Computed values

Formula	Symmetry	System	Method	Density of states within about 0.2 eV of the Fermi level [states/eV per atom]
vanadium zinc aluminum carbide (V4ZnAlC2)	#187	-	DFT-LDA	0.585
La3Pt2Cu4 intermetallic	#12	-	WC	0.652
In2Te	Cmcm	(100) surface, 6.5 Å film	HSE12s	0.304
RuRh2Pd intermetallic	#166	(11-20) surface plane, 4.0 Å thin film	HSE06 hybrid DFT	0.786